Simulation summary

## Ru(10-13) GB
r2SCAN results
specific grain-boundary energy: 0.793 J/m2
excess volume: 0.124 Å
RA product: 0.318 fΩ m²

## Σ = 5 (100) twist boundary in Cu
r2SCAN (VASP, on a learned potential's structure, cutoff ev: 450, mesh ang: 45) results
specific grain-boundary energy: 0.827 J/m2

## a Σ3(111) grain boundary in Mo
r2SCAN (our DFT code, on a learned potential's structure, coarse mesh) results
specific grain-boundary energy: 2.283 J/m2